PaRhSi3 [I4mm], interstitial H
functional: r2SCAN
binding energy of a single interstitial H atom: -0.43 eV
ΔV on adding one H atom: 3.3 Å³
change in total magnetization of the cell upon insertion of one H atom: -0.68 μ_B

L12 ScPd3 [Pm-3m], interstitial H
functional: r2SCAN
binding energy of a single interstitial H atom: 0.40 eV
ΔV on adding one H atom: 2.4 Å³
change in total magnetization of the cell upon insertion of one H atom: 0.00 μ_B

ScCuGa3 [I4mm], interstitial H
functional: r2SCAN
binding energy of a single interstitial H atom: -0.61 eV
ΔV on adding one H atom: 3.7 Å³
change in total magnetization of the cell upon insertion of one H atom: 0.00 μ_B

Co4ErB4 [P4_2/nmc], H_i defect
functional: r2SCAN
remark: 4f moments left out
binding energy of a single interstitial H atom: -0.68 eV
ΔV on adding one H atom: 2.8 Å³
change in total magnetization of the cell upon insertion of one H atom: 0.00 μ_B

Pd2YSr [Pmmn], H_i defect
functional: LDA
binding energy of a single interstitial H atom: 0.54 eV
ΔV on adding one H atom: 7.1 Å³
change in total magnetization of the cell upon insertion of one H atom: 0.00 μ_B

LuNiGa2 [Cmcm], interstitial H
functional: r2SCAN
binding energy of a single interstitial H atom: 0.01 eV
ΔV on adding one H atom: 2.0 Å³
change in total magnetization of the cell upon insertion of one H atom: 0.00 μ_B

Co3Ca [R-3m], H_i defect
functional: r2SCAN
binding energy of a single interstitial H atom: 0.33 eV
ΔV on adding one H atom: 3.6 Å³
change in total magnetization of the cell upon insertion of one H atom: -0.30 μ_B

YIr2Si2 [I4/mmm], interstitial H
functional: r2SCAN
binding energy of a single interstitial H atom: -0.64 eV
ΔV on adding one H atom: 1.9 Å³
change in total magnetization of the cell upon insertion of one H atom: 0.00 μ_B